Crystal & Symmetry & System & Functional & Result \\
\hline
AcZnPO & R-3m, #166 & substitutional barium on the actinium site ($\mathrm{Ba_{Ac}}$), 1 in every 8 substituted & HSE & calculated largest gap near E$_F$ 1.633 eV; calculated energy gap between occupied and unoccupied states 0.000 eV \\
Pt$_3$Au intermetallic & Pmmm, #47 & (110) face, 9.1 Å thick & HSE & work function 5.7 eV \\